h-BN, boron-site silicon paired with the nitrogen vacancy, at the measured lattice, charge +1, spin 1/2, about C2 symmetry, nucleus: B with 3 N at 1.43 to 1.44 Å, 2.45 Å from the atom with the most spin, mean of 2 alike / HSE06 / ¹¹B nuclear quadrupole coupling eQV_zz/h: 3.72 MHz / asymmetry parameter of the electric-field-gradient (EFG) tensor: 0.18 / N↑ − N↓ in the atom's Voronoi cell: 0.012 electrons / s contribution to the site's PAW-sphere spin magnetisation: 0.003 electrons / net p-electron spin within the atom's projector augmented-wave sphere: 0.009 electrons
diamond cubic Si, boron at a substitutional site paired with a nickel interstitial, charge 0, spin 1/2, about Cs symmetry, nucleus: B with 4 Si at 2.07 to 2.17 Å and 1 Ni at 2.10 Å, part of the defect, 2.1 Å from the atom with the most spin / DD-PBE0 on HSE06 geometries (remark: another electronic state than HSE06's; the sign means little, as η is near 1) / ¹¹B nuclear quadrupole coupling eQV_zz/h: -0.35 MHz
wurtzite GaN (space group P63mc), B on Ga's site next to Ca on Ga's site, charge 0, spin 1/2, about Cs symmetry, nucleus: B with 3 N at 1.45 to 1.54 Å, part of the defect, 2.9 Å from the atom with the most spin / HSE06 / ¹¹B nuclear quadrupole coupling eQV_zz/h: 3.37 MHz / asymmetry parameter of the electric-field-gradient (EFG) tensor: 0.28 / N↑ − N↓ in the atom's Voronoi cell: -0.001 electrons / net p-electron spin within the atom's projector augmented-wave sphere: -0.004 electrons